Within PBEsol, NdSF(001) surface (space group P4/nmm) (film thickness 6.8 Å) is found to have an electron affinity χ of 5.52 eV.
Within PBEsol, the (11-20) surface of NaGeP (space group P63mc) (9.0 Å film) is found to have an electron affinity χ of 3.35 eV.
Within optB86b-vdW, In2SnBr2I2(110) surface (space group C2/m) (film thickness 12.4 Å) is found to have an electron affinity χ of 3.83 eV.
Within HSE06, a neutral selenium monovacancy (site 2 of 2) in a sheet of Zr3Se4Te2 (cell size N_atoms = 27) (remark: doubtful) is found to have an electron affinity χ of 4.64 eV.
Ga3Al2As5(100) surface (space group I-4m2) (film thickness 6.0 Å) was studied in PBEsol, where its electron affinity χ equals 4.99 eV.
Within rVV10, a sheet of Sb4S3Te3 (space group P2/m) (2-layer slab) (remark: doubtful: the cells may differ in a second way, such as a distortion that only some of them made, so their differences needn't come from the stated change) is found to have an electron affinity χ of 5.09 eV.
Within HSE06, the (11-20) surface of HgSnS (space group P3m1) (9.9 Å film) is found to have an electron affinity χ of 3.50 eV.
Y2GeSb(001) surface (space group Cmcm) (film thickness 4.1 Å) was studied in LDA, where its electron affinity χ equals 3.49 eV.
The (11-20) surface of BaThSb2 (space group R-3m) (9.2 Å film) was studied in HISS, where its electron affinity χ equals 3.04 eV.
GaAl2PAs2(100) surface (space group Immm) (film thickness 3.6 Å) was studied in PBEsol, where its electron affinity χ equals 4.67 eV.
Within r²SCAN, CaSn2Te3(10-10) surface (space group P-3m1) (film thickness 7.7 Å) is found to have an electron affinity χ of 4.21 eV.
MgZnO2(100) surface (space group Pmmn) (film thickness 9.0 Å) was studied in PBEsol, where its electron affinity χ equals 4.02 eV.
Within optPBE-vdW, a (010) film of MgCdZn3Te5 (thickness ≈ 9 Å, indices referred to the ordered cell, S substituted for the outermost Te) is found to have an electron affinity χ of 4.17 eV.
Within HSE06, scheelite-type yttrium orthovanadate(101) surface (film thickness 13.7 Å) is found to have an electron affinity χ of 2.26 eV.
Pb5S2SeTe2(010) surface (space group Imm2) (film thickness 12.4 Å) was studied in HSEsol, where its electron affinity χ equals 3.29 eV.
Pb3Sn2S3Se2(110) surface (space group I4mm) (film thickness 11.8 Å) was studied in PBEsol, where its electron affinity χ equals 3.48 eV.
The (010) surface of InGaB2As4 (space group P1) (9.2 Å film) was studied in BEEF-vdW, where its electron affinity χ equals 4.65 eV.
Within PBEsol, a (001) film of KHgSe (thickness ≈ 7 Å, indices referred to the ordered cell, Cs substituted for the outermost K) is found to have an electron affinity χ of 1.47 eV.
Ga3Al2P4Sb(010) surface (space group Imm2) (film thickness 4.0 Å) was studied in PBEsol, where its electron affinity χ equals 3.82 eV.
Within vdW-DF3-opt1, CsAgTeS3(001) surface (space group P21/c) (film thickness 12.2 Å) is found to have an electron affinity χ of 4.38 eV.
Within vdW-DF-cx, CsGaH4(100) surface (space group Pnma) (film thickness 9.9 Å) is found to have an electron affinity χ of 0.88 eV.
CdZn4S2Se3(100) surface (space group Imm2) (film thickness 7.9 Å) was studied in HSE06, where its electron affinity χ equals 3.57 eV.
A (010) film of MgSiPAs (thickness ≈ 8 Å, indexed as {110} in the underlying tetragonal cell, Sb substituted for the outermost As) was studied in r²SCAN, where its electron affinity χ equals 4.23 eV.
Within r²SCAN, the (110) facet of magnesium orthogermanate (Mg2GeO4) (space group Pbam) (film thickness 8.9 Å) is found to have an electron affinity χ of 3.08 eV.
Within HSE06+D3(BJ), a sheet of In2Te5(II) (space group C2/c) (3 layers) is found to have an electron affinity χ of 4.04 eV.
The (100) surface of K2S3 (space group Cmc21) (14.3 Å film) was studied in PBEsol, where its electron affinity χ equals 3.48 eV.
The (100) surface of Mg2ZnO3 (space group Cmc21) (14.7 Å film) was studied in HSEsol, where its electron affinity χ equals 2.45 eV.
The (110) surface of Cd2HgSSe2 (space group Cmc21) (12.8 Å film) was studied in MS1, where its electron affinity χ equals 4.47 eV.
Within EV93, S substituting for Te (3-fold site) in a sheet of Sb2Te3 (1 in 36) (remark: doubtful) is found to have an electron affinity χ of 3.83 eV.
The (11-20) surface of BaSnO3 (space group R-3) (8.5 Å film) was studied in PBEsol, where its electron affinity χ equals 3.21 eV. When BaSnO3 (Pm-3m) is measured, the electron affinity is 3.91 eV.
Within HISS+SOC, stannite Ag2CdGeSe4(100) surface (film thickness 8.8 Å) is found to have an electron affinity χ of 4.94 eV.
Within PBEsol, Zn5STe4(100) surface (space group Imm2) (film thickness 8.4 Å) is found to have an electron affinity χ of 3.41 eV.